First-principles data

compound, theory, remark, segregation energy referenced to the solute's lowest-energy site in bulk Ir (negative values favor segregation) [eV]
Ru migration along the Σ5 (210)[001] symmetric tilt grain boundary in fcc Ir, DFT-PBEsol, the same calculation in r2SCAN missed its lab check; not relaxed in its magnetic state, -0.02